The reaction Ru(PhEt)(Et-chd·H)* + H2 → RuH(PhEt)(Et-chd·H)* + H* (with that H on an atom that held the fragment) on amorphous HfO₂ with 6.7 OH sites per square nanometer on which Ru(PhEt)(Et-chd) has chemisorbed by Ru-O bond formation and H transfer from surface O-H to the Et-chd ligand (surface cell area 1.19 nm², p = 10 Pa) was studied in transition-state theory on ωB97M-V//r²SCAN+rVV10 (remark: not checked against measurements; a lower path may exist; one patch of a glass that a learned potential made; the precursor's own reaction is doubtful; with estimated vibrations), where its log10 of the rate constant of the reaction from the adsorbed state in s⁻¹ (250 °C) equals -2.3.